{"formula": "monoclinic Ag1 La8 Sn2", "sg": "C2/m", "case": "(010) surface, 8.0 Å film", "xc": "r2SCAN meta-GGA", "mean NN distance [angstrom]": 3.260, "z_max − z_min of the slab's atomic positions [angstrom]": 5.505, "minimum nearest-neighbour distance [angstrom]": 3.126}
{"formula": "monoclinic Be2 Hg1 S4 Zn1", "sg": "Cm", "case": "(010) surface, 5.5 Å film", "xc": "HSE06 hybrid DFT", "mean NN distance [angstrom]": 2.129, "z_max − z_min of the slab's atomic positions [angstrom]": 4.333, "minimum nearest-neighbour distance [angstrom]": 2.022}
{"formula": "V5S4", "sg": "I4/m", "case": "(101) surface, 5.9 Å film", "xc": "r2SCAN meta-GGA", "mean NN distance [angstrom]": 2.294, "z_max − z_min of the slab's atomic positions [angstrom]": 4.718, "minimum nearest-neighbour distance [angstrom]": 2.225}
{"formula": "tetragonal Ni1 Ti2 Zn5", "sg": "I4/mmm", "case": "(100) surface, 5.7 Å film", "xc": "DFT (PBEsol)", "mean NN distance [angstrom]": 2.547, "z_max − z_min of the slab's atomic positions [angstrom]": 3.996, "minimum nearest-neighbour distance [angstrom]": 2.442}
{"formula": "CaPd4Sn2", "sg": "I4/mcm", "case": "(101) surface, 8.7 Å film", "xc": "r2SCAN meta-GGA", "mean NN distance [angstrom]": 2.690, "z_max − z_min of the slab's atomic positions [angstrom]": 8.106, "minimum nearest-neighbour distance [angstrom]": 2.608}
{"formula": "SrIrGaO6", "sg": "P312", "case": "(11-20) surface, 10.3 Å film", "xc": "r2SCAN meta-GGA", "mean NN distance [angstrom]": 1.915, "z_max − z_min of the slab's atomic positions [angstrom]": 10.95, "minimum nearest-neighbour distance [angstrom]": 1.685}
{"formula": "orthorhombic RuB2", "case": "(100) surface, 4.3 Å film", "xc": "r2SCAN meta-GGA", "mean NN distance [angstrom]": 1.861, "z_max − z_min of the slab's atomic positions [angstrom]": 2.681, "minimum nearest-neighbour distance [angstrom]": 1.706}
{"formula": "cubic Cu3 Ge1", "sg": "Pm-3m", "case": "(311) surface, 6.6 Å film", "xc": "r2SCAN meta-GGA", "mean NN distance [angstrom]": 2.442, "z_max − z_min of the slab's atomic positions [angstrom]": 5.258, "minimum nearest-neighbour distance [angstrom]": 2.400}
{"formula": "orthorhombic Br1 Co1 Te1", "sg": "Pmmn", "case": "2D sheet, 1 layer", "xc": "r2SCAN+rVV10", "mean NN distance [angstrom]": 2.455, "vertical height h between the lowest and highest atoms [angstrom]": 5.558, "a-axis length [angstrom]": 3.604, "length of lattice vector b [angstrom]": 5.100}
{"formula": "tetragonal O3 W1", "sg": "P4/nmm", "xc": "r2SCAN meta-GGA", "remark": "doubtful: two programs disagree under PBEsol", "mean NN distance [angstrom]": 1.829}
{"formula": "Ge2 Mg4 Pd1 Pt1", "case": "(11-20)-oriented film, about 9 Å thick, with Zn for the outermost Mg", "xc": "DFT (PBEsol)", "mean NN distance [angstrom]": 2.546, "vertical height h between the lowest and highest atoms [angstrom]": 6.733, "shortest interatomic distance between a substituted site and the remainder of the film [angstrom]": 2.608}
{"formula": "trigonal Bi1 Hf1 Sb1 Zr1", "sg": "P-3m1", "case": "(11-20) surface, 6.2 Å film", "xc": "r2SCAN meta-GGA", "mean NN distance [angstrom]": 2.787, "z_max − z_min of the slab's atomic positions [angstrom]": 4.582, "minimum nearest-neighbour distance [angstrom]": 2.710}